Simulation summary

Calculations on Ta2Cr3Os (space group P63/mmc) with DFT (r2SCAN) yield a mass density of 13.77 g/cc, an energy relative to the most stable decomposition products of 143 meV atom⁻¹, an atomization energy per atom of 5.81 eV/atom and a DOS(EF) of 0.97 per eV per atom.